Simulation summary

When NaS (Pm-3m) is calculated with DFT-PBE, the near-Fermi-level density of states (DOS, window half-width ≈ 0.2 eV) is 0.935 states/eV per atom, the average vF is 4.789 10⁵ m/s and the structural energy difference relative to the P-62m form is 378.6 meV/atom.